HSE06 ΔSCF gives an O atom (bonded to 2 Si at 1.61 Å with an angle of 158°; 2.6 Å from the defect's centre; 2.7 Å into the amorphous SiO2 from the interface) at interstitial H (charge -1; 3.1 Å into the amorphous SiO2 from the interface) in a stack of monoclinic-phase (001) HfO2 on top of a-SiO2 (remark: atoms' shifts narrowly missed their lab check; one small model of the interface) an O 1s CLS vs. the same atom with the defect absent of -0.25 eV.

HSE06 ΔSCF on r2SCAN geometries predicts that arsenic-site oxygen next to a hydrogen interstitial in aluminum arsenide (AlAs) (charge +2, atom: O with 1 H at 0.98 Å and 2 Al at 1.93 Å, part of the defect) (remark: such values missed their lab check; one k-point can split like atoms by about 0.3 eV) has a ΔEB(O 1s) relative to O_As (q = +1) of 1.68 eV.